DFT results

r2SCAN ΔSCF predicts that an In atom (with a share of the trapped electrons; neighbours O at 2.14, 2.30 and 2.44 Å; nearest metal Zn at 3.24 Å; 3.88 Å from the defect) at interstitial H (charge -1; as a hydroxyl; nearest metals Ga at 2.3 Å, Zn at 2.5 Å, Ga at 2.7 Å, Ga at 2.8 Å and Zn at 3.0 Å) in amorphous InGaZnO4 of low density (4.75 g/cm³) (remark: not checked against measurements; a learned potential made the glass; it may ionize in a larger cell; metals trap two of the electrons, and in HSE06 such forms are almost never as stable as charge +1; includes a lasting rearrangement of the glass; without the cell's charged background, about 0.2 eV higher per unit of positive charge) has an In 3d core-level shift (CLS) from the mean In binding energy in the pristine film of -1.20 eV.